We ran LDA on RP Ca2TiO4 ((001) film at 0% biaxial strain, space group Pbca, the ideal Ruddlesden-Popper cell's axes a ≤ b, single domain at 0 K and fixed strain) (remark: the same calculation in r2SCAN+rVV10 missed its lab check) and found that its average static permittivity ⟨εs⟩ is 48.1, its static dielectric constant perpendicular to the film is 17.5, its static εr (E ∥ a) is 63.3, its static εr along b is 63.3 and its static dielectric constant along c is 17.5.